Simulation summary

- Pt2Cu (Pnma): r²SCAN+rVV10 bulk modulus B 245 GPa
- Au2Al3Bi (P-3m1): r²SCAN bulk modulus B 67 GPa
- BiZn2O2(PO4) (Pnma): r²SCAN bulk modulus B 113 GPa
- Mg8TcSn7Sb16 (P-4): r²SCAN+rVV10 bulk modulus B 43 GPa
- AlSiCN (Pca2_1): r²SCAN bulk modulus B 218 GPa
- La2ZnO4 (I4/mmm): r²SCAN bulk modulus B 135 GPa
- Nb2BS2 (R-3m): r²SCAN+rVV10 bulk modulus B 73 GPa
- BaBiO3 (P-1): GGA-PBEsol bulk modulus B 65 GPa [observed: BaBiO3 (C2/m): bulk modulus = 157 GPa (high-pressure X-ray diffraction)]
- LiCaB10 (Cmmm): r²SCAN bulk modulus B 148 GPa
- Mg25Te2S23 (Immm): r²SCAN bulk modulus B 72 GPa
- Sr2TaO4 (I4/mmm): r²SCAN+rVV10 bulk modulus B 150 GPa
- MnFe3Al4 (I4/mmm): r²SCAN bulk modulus B 117 GPa
- Ba2PdAu2 (Cmcm): r²SCAN bulk modulus B 43 GPa
- BaLa4Al3Si7 (P-6m2): GGA-PBEsol bulk modulus B 75 GPa
- CsRbNa2ZrO4 (Ima2): r²SCAN+rVV10 bulk modulus B 35 GPa
- chalcopyrite MgSiAs2 (I-42d): r²SCAN bulk modulus B 66 GPa
- LiBa4B3N6 (Im-3m): GGA-PBEsol bulk modulus B 69 GPa
- CuZn10Ga3Al4V6N24 (P1): r²SCAN bulk modulus B 182 GPa
- Co8Se3S13 (Pm): r²SCAN bulk modulus B 114 GPa
- LaMn3Fe4O12 (Im-3): r²SCAN+U bulk modulus B 204 GPa
- Zr4Hg2C3 (P-3m1): r²SCAN bulk modulus B 141 GPa
- LiMgInTeO6 (R3): r²SCAN bulk modulus B 146 GPa
- Sr2CoTaO6 (Fm-3m): r²SCAN bulk modulus B 191 GPa
- Mn2Ir3PdAu (Cmmm): r²SCAN bulk modulus B 203 GPa